Computed values

According to DD-PBE0 on HSE06 geometries, substitutional Al next to substitutional Au in diamond cubic silicon (charge -1, spin 1/2, about Cs symmetry, nucleus: Si with 4 Si at 2.36 Å, 3.82 Å from the atom with the most spin, mean of 2 alike) (remark: the isotropic part lacks core polarization) has a ²⁹Si a<sub>iso</sub> of -22.0 MHz and a ²⁹Si dipolar hyperfine coupling T (A∥ = a<sub>iso</sub> + 2T) of -4.09 MHz.